compound & space group & case & functional & magnetic moment of Hf (at the transition state) [μB] & relaxation volume (at the transition state) [Å³] & shortest Hf-V distance (at the transition state) [Å] & shortest Hf-Al distance (at the transition state) [Å] \\
\hline
AlV$_{2}$C & P6$_{3}$/mmc, hexagonal & Hf diffusion via vacancies, replacing aluminum, with an aluminum-site vacancy as its partner & DFT-r2SCAN & 0 & 5.4 & 2.52 & 2.63 \\